Computed values

At the v2-sregTM level, SrMgPt4Sn2 in R-3m (+1.5% uniaxial strain along [0001], other dimensions held) shows a DOS near E_F (about ±0.2 eV) of 0.358 states/eV per atom.